monoclinic Ag7Au2Al2 (C2/m) by r2SCAN meta-GGA => Fermi-level density of states g(E_F) in the presence of SOC 0.26 per eV per atom
rhombohedral TlAuCl2 (R-3m) by r2SCAN+rVV10 => electric field gradient V_zz at Tl -7.34 ×10²¹ V/m², asymmetry parameter of the electric field gradient at Tl 0.00, electric field gradient V_zz at Cl 17.2 ×10²¹ V/m², asymmetry parameter of the electric field gradient at Cl 0.00, unsigned quadrupole coupling constant (QCC) of Cl 33.9 MHz, highest nuclear quadrupole resonance frequency of chlorine 17.0 MHz